DFT results

- NbV2In in Fm-3m, #225: DFT-r2SCAN total magnetic moment per atom 0.00 μB per atom
- CuNiPtO4 in P4122, #91: r2SCAN+U (remark: the magnetic order is undecided) total magnetic moment per atom 0.14 μB per atom
- Sr2Fe3As2O2 in I4/mmm: DFT-r2SCAN total magnetic moment per atom 0.00 μB per atom
- NiBe3 in Fm-3m, #225: DFT-r2SCAN total magnetic moment per atom 0.00 μB per atom
- Y3NiBSe7 in P63: DFT-r2SCAN total magnetic moment per atom 0.00 μB per atom
- CoAlCrO4 in Imma, #74: r2SCAN+U total magnetic moment per atom 0.00 μB per atom
- CdPo in P42/mnm, #136: DFT-r2SCAN total magnetic moment per atom 0.00 μB per atom
- Sr12Pb4Po3Te13 in R3m: r2SCAN+rVV10 total magnetic moment per atom 0.00 μB per atom
- Mg3Sc2N4 in P63/mmc, #194: DFT-r2SCAN total magnetic moment per atom 0.00 μB per atom
- La4AsO2 in C2/m: r2SCAN+rVV10 (remark: the magnetic order is undecided) total magnetic moment per atom 0.08 μB per atom
- CdO in P63/mmc, #194: DFT-r2SCAN total magnetic moment per atom 0.00 μB per atom
- Sr7V8O24 in Pm-3m, #221: DFT-r2SCAN total magnetic moment per atom 0.00 μB per atom
- Cr3BC in Pnma, #62: DFT-r2SCAN total magnetic moment per atom 0.00 μB per atom
- YCF7 in P21/c, #14: r2SCAN+rVV10 total magnetic moment per atom 0.00 μB per atom
- NiMo2O7 in P21/c, #14: r2SCAN+U+rVV10 total magnetic moment per atom 0.00 μB per atom
- AlO(OH) in Pmn21: r2SCAN+rVV10 total magnetic moment per atom 0.00 μB per atom
- ScAl4Bi in I4/mmm, #139: r2SCAN+rVV10 total magnetic moment per atom 0.00 μB per atom
- FeIn4Si5 in Pmm2, #25: DFT-r2SCAN total magnetic moment per atom 0.01 μB per atom
- Ti4MoOs3 in Im-3m: DFT-r2SCAN total magnetic moment per atom 0.00 μB per atom
- Tl2CuF6 in I-4m2: DFT-HSE06 total magnetic moment per atom 0.00 μB per atom
- Mg2Si2AsP3 in C2, #5: DFT-HSE06 total magnetic moment per atom 0.00 μB per atom
- CaCu3MnTc3O12 in R-3, #148: r2SCAN+U+rVV10 total magnetic moment per atom 0.15 μB per atom
- Ta3VMn8 in P3m1, #156: DFT-r2SCAN (remark: the magnetic order is undecided) total magnetic moment per atom 0.00 μB per atom
- Ba2AgAu6 in P2/m: DFT-r2SCAN total magnetic moment per atom 0.00 μB per atom